{"formula": "CF2 adsorbed on amorphous Ta2O5 with 4.7 OH per nm²", "case": "coverage 0.79 per nm², reacted: CHF2 (with H from the surface, on O)", "xc": "rev-vdW-DF2//r2SCAN+rVV10", "remark": "not checked against measurements; one small patch, and a learned potential made the glass; the surface is metastable, as it has a lower form; other products may be lower", "reactive adsorption energy from the gas (negative if exothermic) [eV]": -3.26}
{"formula": "CF₂ adsorbed on low-cristobalite SiO₂(101) with a surface NH₂ density of 4.9 nm⁻²", "case": "coverage 0.61 per nm², reacted: CH2NF2 (with NH2 from the surface, on Si)", "xc": "rev-vdW-DF2//r2SCAN+rVV10", "remark": "not checked against measurements; the surface is metastable, as it has a lower form; other products may be lower", "reactive adsorption energy from the gas (negative if exothermic) [eV]": -2.00}
{"formula": "Me3SiCl/Ru(10-10) (clean surface)", "case": "coverage 1.09 per nm², reacted: split into SiC2H6 (on Ru), CH3 (on Ru) and Cl (on Ru), 1 Si-C and 1 Si-Cl bonds opened", "xc": "rev-vdW-DF2", "remark": "the same calculation in r2SCAN+rVV10 missed its lab check; other products may be lower", "reactive adsorption energy from the gas (negative if exothermic) [eV]": -2.68}
{"formula": "GaMe3 adsorbed on GaN(0001), with three Cl for every four top Ga atoms", "case": "coverage 0.95 per nm², reacted: split into GaC2H6Cl (with Cl from the surface, unbound) and CH3 (on Ga), 1 Ga-C bond opened", "xc": "HSE06-D3//r2SCAN+rVV10", "remark": "not checked against measurements; the slab has an unscreened polarization field; other products may be lower", "reactive adsorption energy from the gas (negative if exothermic) [eV]": -0.91}
{"formula": "InMe3 adsorbed on bare Cu(110)", "case": "coverage 0.93 per nm², reacted: split into InCH3 (on Cu) and 2 × CH3 (on Cu), 2 In-C bonds opened", "xc": "r2SCAN+rVV10", "remark": "this method missed its lab check", "reactive adsorption energy from the gas (negative if exothermic) [eV]": -2.93}
{"formula": "Si₂H₆ adsorbed on bare wurtzite-phase ZnO(10-10)", "case": "coverage 0.75 per nm², reacted: split into Si2H4 (on O and Zn) and 2 × H (on Zn), 2 Si-H bonds opened", "xc": "RPBE-D3//r2SCAN+rVV10", "remark": "not checked against measurements; other products may be lower", "reactive adsorption energy from the gas (negative if exothermic) [eV]": -2.42}
{"formula": "atomic N adsorbed on hydroxylated α-Al2O3(0001), with 5.1 terminal OH and 5.1 bridging OH per nm²", "case": "coverage 0.73 per nm², reacted: NH (with H from the surface, on Al and O)", "xc": "r2SCAN+rVV10", "remark": "not checked against measurements; other products may be lower", "reactive adsorption energy from the gas (negative if exothermic) [eV]": -1.67}
{"formula": "GeH₄ on a fluorinated rutile SnO₂(110) slab with 4.7 terminal and 4.7 bridging F per square nanometre", "case": "coverage 0.78 per nm², reacted: split into GeH2 (on F) and H2 (unbound), 2 Ge-H bonds opened and 1 H-H bond formed", "xc": "rev-vdW-DF2//r2SCAN+rVV10", "remark": "not checked against measurements; electrons probably enter the slab's conduction band, so it's sensitive to the cell and method; depends on the slab's thickness; other products may be lower", "reactive adsorption energy from the gas (negative if exothermic) [eV]": -1.36}
{"formula": "SF₆ adsorbed on the clean p(2×2) Si₀.₅Ge₀.₅(100) surface with buckled dimers", "case": "coverage 0.82 per nm², reacted: split into SF3 (on Ge), F (on Ge) and 2 × F (on Si), 3 S-F bonds opened", "xc": "HSE06-D3//r2SCAN+rVV10", "remark": "the same calculation in r2SCAN+rVV10 missed its lab check; one random arrangement of the alloy; other products may be lower", "reactive adsorption energy from the gas (negative if exothermic) [eV]": -7.24}
{"formula": "ClF₃ adsorbate on a hydroxylated monoclinic HfO₂(001) surface with a bridging OH coverage of 7.6 per nm²", "case": "coverage 0.95 per nm², reacted: split into F2Cl (on Hf and O) and F (on Hf), 1 Cl-F bond opened", "xc": "r2SCAN+rVV10", "remark": "not checked against measurements; other products may be lower", "reactive adsorption energy from the gas (negative if exothermic) [eV]": -2.69}
{"formula": "GaEt3 on bare Pd(111)", "case": "coverage 0.95 per nm², reacted: split into GaC2H5 (on Pd) and 2 × C2H5 (on Pd), 2 Ga-C bonds opened", "xc": "rev-vdW-DF2", "remark": "the same calculation in r2SCAN+rVV10 missed its lab check; other products may be lower", "reactive adsorption energy from the gas (negative if exothermic) [eV]": -3.16}
{"formula": "InMe3 adsorbed on bare β-Si3N4(10-10)", "case": "coverage 0.76 per nm², reacted: split into InCH3 (on N) and 2 × CH3 (on Si), 2 In-C bonds opened", "xc": "HSE06-D3//r2SCAN+rVV10", "remark": "not checked against measurements", "reactive adsorption energy from the gas (negative if exothermic) [eV]": -7.56}
{"formula": "CF adsorbed on bare monoclinic ZrO2(-111)", "case": "coverage 0.75 per nm², reacted: split into C (on O and Zr) and F (on Zr), 1 C-F bond opened", "xc": "ωB97M-V//r2SCAN+rVV10", "remark": "not checked against measurements; other products may be lower", "reactive adsorption energy from the gas (negative if exothermic) [eV]": -3.88}
{"formula": "O₃-adsorbed slab of hydroxylated tetragonal SrTiO₃(001), SrO-ended, with 3.3/nm² OH bridging pairs of Sr and 3.3/nm² lattice OH", "case": "coverage 0.83 per nm², reacted: split into O2 (on Sr) and O (on O and Sr), 1 O-O bond opened", "xc": "rev-vdW-DF2//r2SCAN+rVV10", "remark": "not checked against measurements; the real surface's reconstruction is left out; the surface is metastable, as it has a lower form; other products may be lower", "reactive adsorption energy from the gas (negative if exothermic) [eV]": -1.21}